First-principles data

LDA run on hexagonal Mn3Sn (space group P63/mmc, #194) finished: magnetic moment = 1.2 μB per atom
PBEsol run on Li4SrSe2Br2 (space group P4/mmm), Te substituting for Se, 1 in 8 finished: substitution energy = 0.9 eV
PBE+D3(BJ) run on InGa3Te2Se2 (space group P3m1) finished: lattice constant a = 4.006 Å, lattice constant c = 16.26 Å
rev-vdW-DF2 run on WMoSe2Te2 (space group P-6m2), neutral Mo interstitial, 24-atom cell, from the pure elements (remark: doubtful: the cells may differ in a second way, such as a distortion that only some of them made, so their differences needn't come from the stated change) finished: formation energy = 3.0 eV
SCAN run on hexagonal Ga2SeS (space group P63mc, #186), under -1.5% of biaxial strain in the (0001) plane finished: computed widest gap near the Fermi level = 1.677 eV, computed gap between filled and empty levels = 1.677 eV
HSE06@PBE run on MgZnTe2 (space group P3m1), (11-20) surface, 6.7 Å film finished: computed band gap = 3.1 eV
PBE run on hexagonal La2Au2SnAs (11-20) (space group P-6m2, #187), 4.7 Å film (remark: doubtful) finished: density of states within about 0.2 eV of the Fermi level = 0.445 states/eV per atom
PBE+D3(BJ) run on monoclinic Sn2SSe3 (space group P2/m, #10), Br incorporated on the S sublattice (BrS), 1 in 4 finished: computed widest gap near the Fermi level = 0.399 eV, computed gap between filled and empty levels = 0.000 eV
MACE-MPA-0 (machine-learned potential) run on Ge2Si5 (space group Cm), neutral Si vacancy (site 3 of 10), 42-atom cell, Si-rich finished: formation energy = 2.6 eV
PBEsol run on tetragonal Cd4TeSe2S (space group P-42m, #111) finished: longitudinal speed of sound in a polycrystal = 3.601 km/s, transverse speed of sound in a polycrystal = 1.665 km/s, elastic Debye temperature = 182.8 K
PBEsol run on monoclinic Rb2NaAgTi2O6 (space group C2, #5) (remark: doubtful: the cell and its end members may not have kept one structure) finished: energy of mixing from RbNaTiO3 and RbAgTiO3 in the C2/c structure = 1.654 meV/atom
revPBE+D3(BJ) run on orthorhombic AuCuCd2Pb2 (110) (space group F222, #22), 9.5 Å film (remark: doubtful: it includes the strain energy of another functional's geometry) finished: surface energy = 1.0 J/m²
vdW-DF-cx run on tetragonal In3P2As (100) (space group I-4m2, #119), 4.3 Å film finished: ionization energy = 5.2 eV
PET-MAD-S 1.6 (machine-learned potential) run on orthorhombic PdSeS (space group Pca21, #29) (remark: doubtful: it relaxed to a cell whose proportions differ from the given one's by over 8%) finished: volume = 21 Å³ per atom
HSE06 run on trigonal CdZnTe2 (space group P3m1, #156), neutral Te monovacancy (VTe) (next to 1 Cd and 3 Zn), 36-atom cell finished: computed widest gap near the Fermi level = 1.730 eV, computed gap between filled and empty levels = 1.730 eV
PBE run on tetragonal AgCuIn4 (space group I422, #97), Ni incorporated on the Ag sublattice (NiAg), 1 in 4 finished: substitution energy = -0.3 eV
rigid-ion Morse (force field) run on monoclinic SnGe2SiO8 (space group C2, #5) finished: bulk modulus = 8 GPa
SCAN run on rhombohedral CdZnSnGeO6 (space group R3, #146) (remark: doubtful: it includes the strain energy of another functional's geometry) finished: energy of mixing from CdZnSn2O6 and CdZnGe2O6 in the R3 structure = 15.27 meV/atom
PBEsol run on MgAg2, film, in (001) orientation,, about 10 Å thick ({0001} on the underlying hexagonal axes), with Al for the outermost Ag finished: density of states within about 0.2 eV of the Fermi level = 0.294 states/eV per atom
PBE run on Al2PAs (space group P3m1), (11-20) surface, 4.0 Å film finished: mean distance to the nearest neighbour = 2.340 Å, distance between the film's outermost nuclei = 2.555 Å, shortest distance between two atoms = 2.309 Å
PBEsol run on α-diplatinum silicide (100), 9.8 Å film finished: density of states within about 0.2 eV of the Fermi level = 0.430 states/eV per atom
PBE run on trigonal GeSi2 (space group P-3m1, #164), under -1.2% of biaxial strain in the (0001) plane ({111} on the underlying cubic axes) finished: computed widest gap near the Fermi level = 0.218 eV, computed gap between filled and empty levels = 0.218 eV
MACE-MPA-0 (machine-learned potential) run on Sn3GeO8 (space group Cmmm), neutral O vacancy (site 2 of 3), 24-atom cell, from the pure elements finished: formation energy = 4.1 eV
rVV10 run on monoclinic Hf2S3Se (space group Cm, #8) (remark: doubtful) finished: electron effective mass = 0.51 electron masses
PBE+D3(BJ) run on Mo3SSe4Te (space group Cm), P substituting for Se (site 1 of 4), 1 in 12 (remark: doubtful: the moment doesn't fit the electron count, so bands are partly filled on this k-mesh) finished: net spin moment of the cell = 0.536 μB, largest spin moment on one atom = 0.051 μB
HSE06 run on TlGaSSe (space group P-6m2), Fe substituting for Ga, 1 in 8 finished: computed widest gap near the Fermi level = 0.574 eV, computed gap between filled and empty levels = 0.574 eV, net spin moment of the cell = 5 μB, largest spin moment on one atom = 3.630 μB
SevenNet-l3i5 (machine-learned potential) run on trigonal CdBeSeTe (space group P3m1, #156), I incorporated on the Se sublattice (ISe), 1 in 9 finished: substitution energy = 0.4 eV
r2SCAN run on tetragonal TiWAgCu2 (110) (space group I4mm, #107), 7.7 Å film finished: density of states within about 0.2 eV of the Fermi level = 0.879 states/eV per atom
LAK run on cubic Li8Cd4Sn3Pd (space group Pm-3m, #221) finished: computed band gap = 0.0 eV
PBE run on orthorhombic HfTaTi2Ge4Si4 (space group C222, #21) finished: volume = 16 Å³ per atom
PBE run on Ca3Hg3As2P (space group P-6) (remark: doubtful: the cell and its end members may not have kept one structure) finished: energy of mixing from CaHgP and CaHgAs in the P-62m structure = 1.292 meV/atom
PBE run on cristobalite-like germanium diselenide (110) (space group I-42d, #122), 14.3 Å film finished: ionization energy = 5.9 eV